{"formula": "V₅C₂", "sg": "P1̄", "case": "(132̄)-oriented surface", "xc": "DFT-r2SCAN", "work function [eV]": 4.01}
{"formula": "Ti₃W₁₃", "sg": "R3̄m", "case": "(112̄6)-oriented surface", "xc": "DFT-r2SCAN", "work function [eV]": 4.28}
{"formula": "HfTaAs", "sg": "Pnma", "case": "(001)-oriented surface", "xc": "DFT-r2SCAN", "work function [eV]": 4.15}
{"formula": "Pt₄Au₅", "sg": "I4/mmm", "case": "(100)-oriented surface", "xc": "DFT-r2SCAN", "work function [eV]": 5.21}
{"formula": "CaCuSi2", "sg": "Cmcm", "case": "(110) surface", "xc": "DFT-r2SCAN", "work function [eV]": 2.92}
{"formula": "Ta₂N", "sg": "P3̄m1", "case": "(0001)-oriented surface", "xc": "DFT-r2SCAN", "work function [eV]": 4.92}
{"formula": "V6C2N", "sg": "P-31m", "case": "(2-1-12) surface", "xc": "DFT-r2SCAN", "work function [eV]": 3.81}
{"formula": "Ba₇In₃O₂", "sg": "Cmmm", "case": "(010)-oriented surface", "xc": "DFT-r2SCAN", "work function [eV]": 2.51}
{"formula": "Er₅Ge₃C", "sg": "P6₃/mcm", "case": "(0001)-oriented surface", "xc": "DFT-r2SCAN", "work function [eV]": 2.66}
{"formula": "ZnAl2Si", "sg": "P4/mmm", "case": "(212) surface", "xc": "r²SCAN+rVV10", "work function [eV]": 4.19}
{"formula": "Hf₃C₂O", "sg": "C2/m", "case": "(101̄)-oriented surface", "xc": "r²SCAN+rVV10", "work function [eV]": 2.67}
{"formula": "Mo₂CoB₂", "sg": "Immm", "case": "(011)-oriented surface, ISPIN = 1", "xc": "DFT-r2SCAN", "work function [eV]": 4.39}
{"formula": "B2 DyCd", "case": "(111)-oriented surface", "xc": "DFT-r2SCAN", "work function [eV]": 3.28}
{"formula": "Cu₄TeS₃", "sg": "Pmn2₁", "case": "(010)-oriented surface", "xc": "DFT-r2SCAN", "work function [eV]": 5.72}
{"formula": "CaNi₂Ge₂", "sg": "I4/mmm", "case": "(102)-oriented surface, ISPIN = 1", "xc": "DFT-r2SCAN", "work function [eV]": 3.61}
{"formula": "Hg₄In₃", "sg": "P1̄", "case": "(013̄)-oriented surface", "xc": "DFT-r2SCAN", "work function [eV]": 3.91}
{"formula": "BiZr₂O₂", "sg": "I4/mmm", "case": "(105)-oriented surface", "xc": "DFT-r2SCAN", "work function [eV]": 4.12}
{"formula": "Tb₂RhIr", "sg": "Fm3̄m", "case": "(211)-oriented surface", "xc": "DFT-r2SCAN", "work function [eV]": 3.12}
{"formula": "FeCo₄Al", "sg": "C2/m", "case": "(112̄)-oriented surface", "xc": "DFT-r2SCAN", "work function [eV]": 4.78}
{"formula": "Ti4GeSi7", "sg": "I212121", "case": "(012) surface", "xc": "DFT-r2SCAN", "work function [eV]": 4.29}
{"formula": "ZrSi2", "sg": "Cmcm", "case": "(151) surface", "experimental value": "ZrSi2 (Cmcm): work function 3.8 eV (298 K)", "xc": "DFT-r2SCAN", "work function [eV]": 4.17}
{"formula": "WFeB", "sg": "Pnma", "case": "(103)-oriented surface", "xc": "DFT-r2SCAN", "work function [eV]": 4.54}
{"formula": "BaSc2Bi2O", "sg": "P4/mmm", "case": "(001) surface", "xc": "r²SCAN+rVV10", "work function [eV]": 1.95}
{"formula": "Zr₂Zn", "sg": "I4/mmm", "case": "(116)-oriented surface", "xc": "r²SCAN+rVV10", "work function [eV]": 3.56}
{"formula": "Sc2Fe3Al", "sg": "P63/mmc", "case": "(10-12) surface", "xc": "DFT-r2SCAN", "work function [eV]": 3.37}
{"formula": "Ca2Pd3", "sg": "Immm", "case": "(103) surface", "xc": "r²SCAN+rVV10", "work function [eV]": 3.26}
{"formula": "Ba4Sn2Bi5", "sg": "P2/m", "case": "(100) surface", "xc": "r²SCAN+rVV10", "work function [eV]": 3.90}
{"formula": "TaRu2", "sg": "I4/mmm", "case": "(001) surface", "xc": "r²SCAN+rVV10", "work function [eV]": 4.39}
{"formula": "Mg₅Pd₂", "sg": "P6₃/mmc", "case": "(101̄1)-oriented surface", "xc": "DFT-r2SCAN", "work function [eV]": 3.60}
{"formula": "Pd₄InGe", "sg": "Pnma", "case": "(114)-oriented surface", "xc": "DFT-r2SCAN", "work function [eV]": 4.68}
{"formula": "ScHf₃", "sg": "Cmcm", "case": "(221)-oriented surface", "xc": "DFT-r2SCAN", "work function [eV]": 3.73}
{"formula": "Fe2Pd5", "sg": "C2/c", "case": "(31-2) surface", "xc": "DFT-r2SCAN", "work function [eV]": 4.69}